Within LAK on r2SCAN geometries, a Zn atom (bonded to 4 O; 2.44 Å from the defect) at interstitial H (charge +1; as a hydroxyl; nearest metals Zn at 2.4 Å, Zn at 2.6 Å, Ga at 2.6 Å, In at 2.8 Å and Ga at 2.8 Å) in amorphous phase of In-Ga-Zn-O with 1:1:2 cation stoichiometry (remark: such values missed their lab check; a learned potential made the glass) is found to have a zinc-67 quadrupolar coupling C_Q of 18.4 MHz.

CH3OH* → CH3O* + H* on acac-precovered Rh(211) (1.7 acac/nm²) (1.78 nm² cell, acac: acetylacetonate) was studied in RPBE//rev-vdW-DF2 (remark: not checked against measurements), where its reaction energy E_rxn, non-interacting separate adsorbates equals -0.15 eV.

The recoil ejection of HfF4 from the surface of reconstructed bare monoclinic HfO2(001) with O then replaced by 2 F at 11.4 per nm² (single trajectory, E_recoil = 19.1 eV, HfF4 with its bridging ligands kicked collectively along the outward normal, 2 Hf–O + 1 Hf–F + 4 F–Hf bonds to the surface, Hf depth 1.22 Å below the top atom, cell area 1.06 nm², 0 K) was studied in r2SCAN molecular dynamics (remark: may be off, as the trajectory didn't conserve energy well), where its restoring force on HfF4 at 134.59 fs equals 2.53 eV/Å, its restoring force on HfF4 at 164.08 fs equals 1.84 eV/Å, its restoring force on HfF4 at 195.78 fs equals 1.51 eV/Å, its restoring force on HfF4 at 235.88 fs equals 0.23 eV/Å, its restoring force on HfF4 at 275.18 fs equals 0.43 eV/Å and its restoring force on HfF4 at 316.13 fs equals 0.50 eV/Å.

A Zn atom (bonded to 4 O at 1.87 to 2.11 Å) in amorphous phase of In-Ga-Zn-O with 2:3:1 cation stoichiometry (quenched, defect-free, sample ID 4) was studied in r2SCAN meta-GGA (remark: such values missed their lab check; a learned potential made the glass), where its zinc-67 quadrupolar coupling C_Q equals 28.7 MHz and its EFG asymmetry parameter η equals 0.75.